{"compound": "Fm-3m Pt(100) on Pnma SrHfO3(010)", "method": "r²SCAN+rVV10 with HSE06 band edges", "remark": "this method failed a lab check: a barrier's change between two metals on one substrate", "Ec − EF at the interface [eV]": 3.23, "EF − Ev at the interface [eV]": 2.51}
{"compound": "ZnMnO2 (zinc manganese oxide)", "space_group": "P3m1, No. 156", "method": "DFT (r2SCAN)", "max. atomic moment [Bohr magnetons]": 3.87, "magnetic polarization J [T]": 0.00, "min(E_non-FM) − EFM [meV per magnetic atom]": -165}